Q: What does r²SCAN give for SrMg2ZnSi (I4mm)?
A: The B_0 is 49 GPa.

Q: What does r2SCAN+rVV10 give for La4PNSe2 (P2/m)?
A: The B_0 is 85 GPa.

Q: What does r²SCAN give for Cu2SiSe2S (Cmc21)?
A: The B_0 is 77 GPa.

Q: What does r2SCAN+rVV10 give for SnMnSe3 (P21/m)?
A: The B_0 is 37 GPa.

Task: estimate the r²SCAN result for Al2In3La2 (C2/m).
Answer: B_0 59 GPa

Q: What does r²SCAN give for Zn15Au (P-6m2)?
A: The B_0 is 97 GPa.

Q: What does r²SCAN give for Pt8Al2Sb (C2/m)?
A: The B_0 is 186 GPa.

Q: What does r2SCAN+rVV10 give for C14H12CdN8S2 (P-1)?
A: The B_0 is 17 GPa.

Task: estimate the r²SCAN result for La3OsO7 (Cmcm).
Answer: B_0 128 GPa

Q: What does r2SCAN+U+rVV10 give for Ge2WF8 (P-1)?
A: The B_0 is 21 GPa.

Q: What does r²SCAN give for Zn8Ag3Ca3 (Immm)?
A: The B_0 is 65 GPa.

Q: What does r²SCAN give for ZnFe4Ti3 (P4/mmm)?
A: The B_0 is 120 GPa.

Task: estimate the r²SCAN result for Pt3Ho (Pm-3m).
Answer: B_0 194 GPa

Task: estimate the r²SCAN result for Cu2IrNi (C2/m).
Answer: B_0 227 GPa

Q: What does r²SCAN give for Sn6LaSr (P4/mmm)?
A: The B_0 is 52 GPa.

Q: What does r²SCAN give for Ti4CdCu3O12 (Im-3)?
A: The B_0 is 232 GPa.

Q: What does r2SCAN+U give for wolframite-type manganese(II) molybdate (P2/c)?
A: The B_0 is 129 GPa.

Q: What does r²SCAN give for ScZrFeGe2 (C2/m)?
A: The B_0 is 120 GPa.

Task: estimate the r²SCAN result for ordered YMg0.2Zn0.8 (P4/mmm).
Answer: B_0 59 GPa

Q: What does r²SCAN give for NaClO2F2 (Cmcm)?
A: The B_0 is 24 GPa.

Q: What does r²SCAN give for AlZnPdRu (F-43m)?
A: The B_0 is 194 GPa.

Q: What does r²SCAN give for Al2AgLaSi (I4mm)?
A: The B_0 is 88 GPa.

Q: What does r²SCAN give for InCu2RuY4 (R-3m)?
A: The B_0 is 80 GPa.

Q: What does r²SCAN give for Ga2In2Ba (I4/mmm)?
A: The B_0 is 44 GPa.